Calculated properties

crystal  symmetry  theory  result
Mg6N3I2Br  P-3m1  DFT-r2SCAN  G-modulus 47 GPa; modulus of elasticity 116 GPa
Zn3Al2Te6  C2  DFT-r2SCAN  mass density 5.09 g/cc; ΔE vs. competing phases 16 meV per atom; cohesive energy (E_coh) 2.85 eV per atom